First-principles data

Formula & Case & Method & Remark & log10 of the forward rate coefficient in s⁻¹ at 200 °C & log10 of the forward rate coefficient in s⁻¹ at 300 °C & log10 of the forward rate coefficient in s⁻¹ at 400 °C \\
\hline
ligand detachment from adsorbed Rh(cyclo[CCHCHCHCH])(cod) to form Rh(cod)* and cyclo[CCHCHCHCH]* on Rh(111) & cod: 1,5-cyclooctadiene & harmonic transition-state theory on optB88-vdW//rev-vdW-DF2 & the same calculation in rev-vdW-DF2 missed its lab check on barriers; an adsorbate's ring lies on the surface, and has nearly left its metal & 6.2 & 7.4 & 8.3 \\